When the H interstitial near the amorphous Al2O3/monolayer MoS2 interface (2.4 Å into the amorphous Al2O3 from interface 1, bonded to 1 O at charge +1, bonded to 1 H at charge -1) is calculated with HSE06+D3(BJ) (remark: one site in one model; a metastable level; the defect moves or rebonds away from this site; this method missed its lab check), the defect level (0/-1) above the valence band edge of monolayer MoS2 is 1.16 eV, the adiabatic (0/-1) trap level below the monolayer MoS2 conduction band is 0.96 eV, the thermodynamic transition level ε(0/-1) relative to the valence band maximum of amorphous Al2O3 is 1.81 eV and the (0/-1) charge transition level below the CBM of amorphous Al2O3 is 3.63 eV. We ran TASK on V_Mo near the a-SiO2/1L-MoS2 interface (3.1 Å into the monolayer MoS2 from interface 1, at a site bonded to 6 S) (remark: one site in one model; one charge is only metastable; a broken-symmetry spin state; the same calculation in HSE06 missed its lab check) and found that its defect level (+1/0) above the valence band edge of monolayer MoS2 is -0.33 eV.